Calculated properties

Crystal; System; Method; Remark; Result
Al-site Ti at the commensurate RuAl(110)/3C-SiC(111) heterointerface, Si-terminated on the SiC side; substituting for Al 1.2 Å from the interface plane, one solute atom per 1.64 nm², matched at 13:20 surface cells, rotated by 16.1°, SiC strained by 0.8% and -1.3%; r2SCAN; "not checked against measurements; an idealized interface, with no sites tried inside the SiC; the host has moments that may be an artifact"; segregation energy from a substitutional site in bulk RuAl (negative if bound) -0.04 eV
Ni in place of Ru at the Σ = 7 (321) symmetric tilt grain boundary (tilt axis [-111]) in CsCl-type RuAl; substituting for Ru 1.4 Å from the boundary plane, one solute atom per 1.00 nm²; r2SCAN; not checked against measurements; segregation energy from a substitutional site in bulk RuAl (negative if bound) 0.01 eV
Al substituting for Ru at the coincidence interface of RuAl(110) with Ta-terminated WC-type TaN(0001); substituting on the most open Ru site, one antisite atom per 1.51 nm², matched at 6:10 surface cells, rotated by 24.7°, TaN strained by 1.6% and -0.5%; r2SCAN; "not checked against measurements; an idealized interface, with no sites tried inside the TaN"; segregation energy from a substitutional site in bulk RuAl (negative if bound) 0.68 eV
substitutional Ti on Al sites at the RuAl(110)/O-terminated α-quartz SiO2(0001) coincidence interface; one solute atom per 1.26 nm², matched at 10:6 surface cells, rotated by 0°, SiO2 strained by 1.1% and -1%; r2SCAN; "not checked against measurements; an idealized interface, with no sites tried inside the SiO2; the partner has distorted; may not be fully relaxed; the host has moments that may be an artifact; the interface was relaxed in a higher electronic state"; segregation energy from a substitutional site in bulk RuAl (negative if bound) (most stable site) -0.29 eV
W on the Al site at the coincidence interface between RuAl(110) and Ti-terminated TiN(111); one solute atom per 1.64 nm², matched at 13:21 surface cells, rotated by 11.3°, TiN strained by 1.7% and -1.2%; r2SCAN; "not checked against measurements; an idealized interface, with no sites tried inside the TiN"; segregation energy from a substitutional site in bulk RuAl (negative if bound) (most stable site) 0.13 eV
P-for-Al substitution at the coincidence-type interphase boundary between (110)-oriented RuAl and (0001)-oriented Ti; one solute atom per 1.26 nm², matched at 10:18 surface cells, rotated by 5.3°, Ti strained by -2.2% and -4.2%; r2SCAN; "not checked against measurements; an idealized interface, with no sites tried inside the Ti"; segregation energy from a substitutional site in bulk RuAl (negative if bound) (most stable site) -0.21 eV